formula	space group	method	remark	theoretical band gap E<sub>g</sub> [eV]
Y<sub>2</sub>SrK<sub>7</sub>B<sub>15</sub>O<sub>30</sub>	R32	HSE06	-	6.22
CdRbAsO<sub>4</sub>	P2<sub>1</sub>/m	HSE06	-	4.33
RbNa2PmI6	R3	HSE06	4f levels left out	4.36
Au<sub>3</sub>AsS<sub>3</sub>	R3c	HSE06	-	2.34